DFT results

r2SCAN meta-GGA gives Cu2ZnSiTe2S2 (Fmm2) a volume of 22.0 Å³ per atom.
PET-MAD predicts that Ti$_2$CdC (P6$_3$/mmc) (temperature: 1600) has a difference between the largest and the smallest expansion along the cell's axes, from 300 K to 1600 K, in dynamics under a universal potential of 6.7 10⁻⁶/K.